Calculated properties

Substitutional germanium on the arsenic site (GeAs) (site 1 of 4) in Ga7BAs4Sb4 in #1 (1/8 substitution) was studied in HSE06, where its theoretical largest energy gap near the Fermi level equals 0.343 eV and its theoretical E_gap (HOMO-LUMO) equals 0.000 eV.
Within PBEsol, a neutral calcium self-interstitial (Ca_{i}) in Ca4MgS5 in #71 (30-atom host supercell, chemical potentials taken from the elemental phases) is found to have an E_form of 1.9 eV.
Within HISS, the (11-20) surface of InAl3PAs3 in P3m1 (4.0 Å film) is found to have an E_vac − E_VBM of 6.4 eV.
The (101) surface of Hf5MoRu4 in P4/mmm (9.5 Å film) was studied in r2SCAN, where its density of electronic states g(E) within roughly 0.2 eV on either side of the Fermi level equals 0.544 states/eV per atom.